(110) Ni₅PdFe₄ surface [#47], t_film = 4.1 Å; r2SCAN meta-GGA; electronic DOS in a window of about ±0.2 eV centered on the Fermi energy: 0.826 states/eV per atom; spin polarisation of the electronic states near the Fermi level: -69.14 %; largest local spin magnetic moment μ_spin: 3.165 μB
(110) InCuRhZr surface [#216], t_film = 4.5 Å; r²SCAN+D3(BJ); work function: 4.05 eV
(11-20) Ga₂ZnPd₂Y surface [#164], t_film = 8.5 Å; r2SCAN meta-GGA; calculated band-gap energy: 0.00 eV
FePdSb4 [P21/c], (001) surface, 9.6 Å film; r2SCAN meta-GGA (remark: doubtful: it includes the strain energy of another functional's geometry); surface energy γ: 0.50 J m⁻²
FeZr₂Si₂ [#127]; HSE06 hybrid DFT (remark: doubtful: it includes the strain energy of another functional's geometry); formation energy: -0.52 eV per atom
(110) TiNaCs₂Cl₆ surface [#225], t_film = 7.3 Å; r2SCAN meta-GGA; magnetic moment: 0.10 μB/atom
Sr2SnSb2 [P4/mbm], (100) surface, 4.1 Å film; DFT-LDA; electronic DOS in a window of about ±0.2 eV centered on the Fermi energy: 1.282 states/eV per atom
Mn2RuZnN [P4/mmm], neutral N vacancy, 40-atom cell; r²SCAN+rVV10; electronic DOS in a window of about ±0.4 eV centered on the Fermi energy: 0.445 states/eV per atom; total spin moment per cell: 0.000 μB; largest local spin magnetic moment μ_spin: 3.354 μB
Te₂As₂S [#166], 2D form, 1-layer-thick film; DFT-LDA; conduction-band effective mass: 0.09 m0
(11-20) wurtzite BiIn surface, t_film = 4.7 Å; r2SCAN meta-GGA; surface energy γ: 0.26 J m⁻²
(100) Ga₂InPtLa surface [#129], t_film = 6.6 Å; r²SCAN+D3(BJ); electronic DOS in a window of about ±0.2 eV centered on the Fermi energy: 0.519 states/eV per atom
FeV₂S₄ [#12]; sX-LDA; magnetic moment: 0.57 μB/atom
SnTiPbBaO₆ [#47]; r²SCAN+rVV10 (remark: doubtful); conduction-band effective mass: 0.40 m0
Zr3RhCo2Ga3 [P-62m], (10-10) surface, 12.0 Å film; r2SCAN meta-GGA; electronic DOS in a window of about ±0.2 eV centered on the Fermi energy: 0.714 states/eV per atom
CoGa2 [I4/mmm]; DFT (PBEsol); single-crystal elastic constant C33: 212.2 GPa; single-crystal elastic constant C44: 68.96 GPa; Poisson's ratio (Voigt–Reuss–Hill average): 0.296; longitudinal wave velocity of the polycrystalline aggregate: 5.326 km/s; isotropic aggregate V_S: 2.869 km/s; Debye temperature Θ_D from the average sound velocity: 390.6 K
AlIrFeNb [#216]; HSE06 hybrid DFT; calculated band-gap energy: 0.00 eV